crystal & symmetry & case & theory & remark & result \\
\hline
lithium phosphide & P63/mmc, hexagonal & - & LDA & - & energy of formation -0.8 eV per atom \\
BaAgTeF & P4/nmm, tetragonal & - & r2SCAN+rVV10 & - & density 6.65 g/cm³; energy above competing phases -57 meV/atom; cohesive energy 4.41 eV/atom \\
CeThO4 (cerium thorium oxide) & P4/mmm, tetragonal & temperature: 300 & PBEsol & - & share of the heat-carrying phonons' scattering that is by four-phonon collisions at 300 K by the Boltzmann equation in PBEsol 4 %; free path beyond which half of the heat is carried at 300 K by the Boltzmann equation in PBEsol 18.1 nm \\
Na3Ge2Cl7 & P1 & - & r2SCAN+rVV10 & without LO-TO splitting & top optical phonon 269 cm⁻¹ \\
Li2Br3O2(ClO2) & P1, triclinic & - & HSE06 & - & theoretical band gap 2.9 eV \\
intermetallic BaAl2 & P6/mmm, hexagonal & - & r2SCAN & - & phonon-limited resistivity at 300 K along the best direction 47.92 μΩ cm; ratio of the highest to the lowest resistivity by direction 3.64; phonon-limited resistivity at 77 K by Ziman's formula in r2SCAN 10.12 μΩ cm; rise of the phonon-limited resistivity with temperature at 300 K in r2SCAN 0.37 % per K; Drude lifetime of the electrons at 300 K in r2SCAN 10.2 fs; plasma energy in r2SCAN 2.75 eV \\
HgHCO2 & C2/m, monoclinic & - & HSE06+D3 & - & net moment 0.0 μB per atom \\
IrI2F2 & Cmmm, orthorhombic & - & r2SCAN & - & least plasma energy over polarisations 1.82 eV; share of sunlight that a flat surface absorbs 63 %; plasmonic quality −ε1/ε2 at 633 nm 0.00; reflectance at 633 nm 31 %; contrast of the reflectance between polarisations at 633 nm 17 points \\
AcC2 (actinium carbide) & I4/mmm, tetragonal & - & PBEsol with the coupling to phonons & - & Sommerfeld coefficient γ 3.31 mJ/(mol K²) \\
potassium nitrate & P6322, hexagonal & - & HSE06 & - & theoretical least direct gap 5.04 eV \\
ZnBe2I4Br2 & P42/m, tetragonal & - & r2SCAN+rVV10 & - & hole mass in the heaviest direction 19.01 mₑ; holes' distance to the next band at their edge 0.00 eV; electrons' least distance to the next band, among the states near their edge 0.00 eV; holes' least distance to the next band, among the states near their edge 0.00 eV; distance from the electrons' edge to the other spin's 0.00 eV; distance from the holes' edge to the other spin's 0.00 eV \\
Pb3Bi2Se6 (lead bismuth selenide) & R-3m, rhombohedral & - & HSE06 & - & theoretical least direct gap 0.86 eV \\
K2(NO2)Cl & Pmc21 & - & HSE06+D3 & - & energy of formation -1.4 eV per atom \\
intermetallic Au9Cd2 & P-1, triclinic & - & r2SCAN & - & share of sunlight that a flat surface absorbs 17 %; plasmonic quality −ε1/ε2 at 633 nm 5.90; reflectance at 633 nm 92 %; transmittance of daylight through a film 10 nm thick 60 %; contrast of the reflectance between polarisations at 633 nm 1 points; ratio of the second-greatest to the greatest of the three principal plasma energies 0.96 \\
NaAlSi2S6 & P32 & temperature: 300 & Boltzmann equation in r2SCAN & - & mean width of the phonons, as a share of their frequency, at 300 K by the Boltzmann equation in r2SCAN 23.8 % \\
intermetallic ScIr2Al & Fm-3m, cubic & - & PBEsol & - & density 12.89 g/cm³; states at Fermi level 0.06 per eV per atom \\